DFT results

Y₄BiS₃ in #139 / PET-OMat-S (machine-learned potential) (remark: without LO-TO splitting) / maximum zone-center phonon frequency (no LO-TO splitting): 318 cm^-1